Calculated properties

Formula & Case & Method & Remark & Spin splitting of the valence band edge (minority minus majority) [eV] \\
\hline
InGaZnO₄ (space group R3m) doped with 3.1×10²¹ cm⁻³ Nb on 25% of the In sites & crystal with Ga and Zn in separate layers, periodic array of neutral dopants, at the undoped r2SCAN lattice, site symmetry 3m, no spin-orbit coupling & HSE06 on r2SCAN geometries & not checked against measurements; another form is close in energy, and other methods may prefer it; unreliable, as the coarse k-mesh may polarize the carriers falsely; its carriers are neither clearly free nor bound & 0.008 \\